First-principles data

bare, unpassivated (100) TiN, surface Ti atom (bonded to 5 N and H, and to C of the adsorbate; 0.1 Å below the adsorbate-free surface's top heavy atom) beside intact adsorbed GaEt3, coverage 0.86 per nm²
functional: RPBE ΔSCF on r²SCAN+rVV10 geometries
remark: its lab check passed, but had no case like this
titanium 2p3/2 core-electron binding energy shift (ΔCEBE) from the same level in the substrate: 0.06 eV

clean (001)-oriented C54 TiSi₂ surface, surface Ti atom (bonded to 4 Si, and to 2 O and Ru of the adsorbate; level with the adsorbate-free surface's top heavy atom) beside reacted RuO4 (split into O3Ru (on Si and Ti) and O (on Si and Ti)), coverage 0.64 per nm²
functional: PBEsol ΔSCF on r²SCAN+rVV10 geometries
remark: its lab check passed, but had no case like this; the thin slab distorts; the surface is metastable, as it has a lower form; other products may be lower
titanium 2p3/2 core-electron binding energy shift (ΔCEBE) from the same level in the substrate: 0.91 eV